DFT results

With r2SCAN molecular dynamics, we obtain for the recoil ejection of NH from the surface of GaN(10-10) with one OH on each top Ga and one H on each top N (individual trajectory after a 8.318 eV surface-normal kick toward the vacuum on NH as a whole, linked to the slab by 3 N–Ga bonds, its N located 2.22 Å below the uppermost atom, 0.99 nm² cell at 0 K) a magnetic moment enclosed by the atom-centred spheres of the NH at a simulation time of 5.36 fs of 0.00 Bohr magnetons, a magnetic moment enclosed by the atom-centred spheres of the NH at a simulation time of 11.88 fs of 0.00 Bohr magnetons, a magnetic moment enclosed by the atom-centred spheres of the NH at a simulation time of 20.65 fs of 0.20 Bohr magnetons, a magnetic moment enclosed by the atom-centred spheres of the NH at a simulation time of 36.99 fs of 1.07 Bohr magnetons, a magnetic moment enclosed by the atom-centred spheres of the NH at a simulation time of 55.36 fs of 1.15 Bohr magnetons and a magnetic moment enclosed by the atom-centred spheres of the NH at a simulation time of 80.17 fs of 1.25 Bohr magnetons. Calculations on the reaction O-H* + V(NMe2)4 → O-V(NMe2)3* + HNMe2 (first ligand exchange) on hydroxylated monoclinic-phase HfO$_{2}$ (-111), OH site density 2.3 per nm² terminal plus 2.3 per nm² bridging (1.31 nm² supercell) with transition-state theory on rev-vdW-DF2//r2SCAN+rVV10 (remark: r2SCAN+rVV10 missed its lab check on barriers; a lower path may exist) yield a log10 of the rate coefficient in s⁻¹ for crossing the barrier out of the adsorbed state at 100 °C of 10.0, a log10 of the rate coefficient in s⁻¹ for crossing the barrier out of the adsorbed state at 200 °C of 10.6, a log10 of the rate coefficient in s⁻¹ for crossing the barrier out of the adsorbed state at 300 °C of 10.9 and a log10 of the rate coefficient in s⁻¹ for crossing the barrier out of the adsorbed state at 400 °C of 11.2. With DFT (r2SCAN), we obtain for the 15 non-hydroxyl O atoms (those within 4 Å of the defect) at interstitial H (charge -1; as a hydroxyl; nearest metals In at 2.5 Å, In at 2.5 Å, In at 2.6 Å, In at 2.8 Å and In at 3.2 Å) in a-In-Ga-O (cation ratio In:Ga = 3:1) (remark: not checked against measurements; a learned potential made the glass; metals trap two of the electrons, and in HSE06 such forms are almost never as stable as charge +1; includes a lasting rearrangement of the glass; without the cell's charged background, about 0.2 eV higher per unit of positive charge) an average O 1s XPS binding-energy shift (initial-state approximation, referenced to the same atoms without the defect) of -0.08 eV. Calculations on heavily beryllium-doped SiGe (F-43m, 1.5×10²¹ dopant atoms/cm³ on 6.25% of the silicon sites) (ordered alloy, periodically repeated neutral dopants, lattice constants fixed at the undoped r2SCAN values, no SOC) with HSE06 on r2SCAN geometries (remark: not checked against measurements) yield a valence band maximum minus Fermi energy for the pristine crystal with an equal number of holes in the rigid-band picture of 0.672 eV and a density of states at the Fermi energy for a rigid-band model of the pristine host with equal hole density of 7.6e+21 per eV per cm³. Calculations on an O atom (bonded to 1 In, 1 Ga and 1 Zn; 2.86 Å from the defect) at interstitial H (charge -1; as H on metal; nearest metals In at 1.8 Å, Zn at 2.5 Å, Ga at 2.9 Å, In at 3.1 Å and Ga at 3.1 Å) in amorphous InGaZnO$_{4}$ quenched at 3 K/ps with DFT (r2SCAN) (remark: such values missed their lab check; a learned potential made the glass; usually not the lowest form at this charge; includes a lasting rearrangement of the glass) yield a NQCC C_Q for ¹⁷O of -3.68 MHz and a η$_{Q}$ of 0.78. With transition-state theory on r2SCAN+rVV10, we obtain for one adsorbed Ni atom on a (100)-oriented Cu substrate compressed by 3% along both in-plane directions (remark: not checked against measurements) a per-path rate constant for hopping in the lowest-barrier direction at 25 °C of 550 s⁻¹, a per-path rate constant for hopping in the lowest-barrier direction at 100 °C of 51000 s⁻¹, a per-path rate constant for hopping in the lowest-barrier direction at 250 °C of 8.9e+06 s⁻¹ and a per-path rate constant for hopping in the lowest-barrier direction at 400 °C of 1.6e+08 s⁻¹. With DD-PBE0 on HSE06 geometries, we obtain for C incorporated on the O sublattice neighboring Al incorporated on the Hf sublattice (C$_\text{O}$–Al$_\text{Hf}$) in HfZrO$_{4}$ in Pc (polar orthorhombic phase, Hf and Zr in alternate (001) planes, charge 0, spin 1/2, on the O site with 2 Hf and 1 Zr at a mean 2.11 Å, about C1 symmetry, nucleus: Al with 3 O at 1.77 to 1.85 Å and 1 C at 1.93 Å, part of the defect, 1.93 Å from the atom with the most spin) a ²⁷Al quadrupolar coupling constant of -19.2 MHz and a Voronoi spin population of the atom of 0.012 electrons. With r2SCAN+rVV10 on rev-vdW-DF2 geometries, we obtain for an ordered monolayer of the phosphonic acid C10H6F17O3P (R-PO(OH)2 → RPO3* + H2, R = 1H,1H,2H,2H-perfluorodecyl) on clean Rh(111) (surface density 2.3 molecules per nm², 1 in each cell) (remark: this kind of calculation missed its lab check; such changes were mostly too negative) a Φ$_{coated}$ − Φ$_{uncoated}$ of 0.54 eV. Calculations on a rocksalt-structured SrO/BaO superlattice with (111) interfaces (R-3m structure, 3/1 cation layers per period, no external stress, a ≤ b ≤ c in pseudocubic notation) with DFT-PBEsol (remark: the same calculation in r2SCAN+rVV10 missed its lab check) yield an ω$_{soft}$ (E ∥ a) of 171 cm-1, a soft-mode frequency along the b axis of 171 cm-1, a soft phonon frequency for polarization along c of 171 cm-1, a relative contribution of the soft mode to the lattice dielectric constant along a of 0.58, a fraction of the b-axis ionic permittivity due to the soft mode of 0.58 and a c-axis soft-mode contribution normalized to the c-axis ionic dielectric constant of 0.58. Calculations on a C atom (bonded to 3 H and C; C-C 1.53 Å) of intact adsorbed ZnEt2 on bare (10-10) face of beta-Si$_{3}$N$_{4}$ (surface coverage 0.76 nm⁻²) with r2SCAN ΔSCF on r2SCAN+rVV10 geometries (remark: not checked against measurements; at best metastable, as a reacted form is lower) yield a carbon 1s binding-energy shift relative to gas-phase Zn(C2H5)2 C bonded to 3 H and C of -1.27 eV, an initial-state part of the C 1s shift (relative to C bonded to 3 H and C in gaseous ZnEt2) of -0.11 eV and a core-hole screening (final-state) term of the C 1s binding energy shift w.r.t. C with 3 H and one C neighbors in gas-phase DEZ of -1.16 eV. With RPBE ΔSCF on r2SCAN+rVV10 geometries, we obtain for a surface Ti atom (bonded to 9 Ti, and to F, O and 2 C of the adsorbate; 0.1 Å above the adsorbate-free surface's top heavy atom) beside reacted hexafluoroacetylacetone (enol) (split into C5HF4O2 (on Ti), 2 × F (on Ti) and H (on Ti)) on bare Ti(0001) (coverage 0.84 per nm²) (remark: its lab check passed, but had no case like this; other products may be lower) a Ti 2p3/2 BE (vs. E$_{F}$, one-point calibration to experiment) of 454.02 eV and a Ti 2p3/2 relative binding energy (substrate line set to zero) of 0.28 eV. With r2SCAN on r2SCAN+rVV10 geometries, we obtain for a C atom (bonded to 2 O and C) of intact adsorbed EtCOOH on 0.25 ML O(fcc)/Ir(111)-(2×2) (surface coverage 0.98 nm⁻²) (remark: at best metastable, as a reacted form is lower) a ground-state Bader charge of C of 1.56 e, a C Bader charge (core-hole state, incl. hole charge) of 0.40 e and a ΔN$_{Bader}$ of the adsorbate (core-hole state minus ground state, overestimates charge transfer) of 0.81.